DFT results

Compound  Space group  Theory  Harmonic average of the effective mass of holes over crystal directions [m0]
In₂AlPAs₂  No. 44  RPBE  0.103
KInF₄ (potassium tetrafluoroindate)  No. 119  revPBE  5.020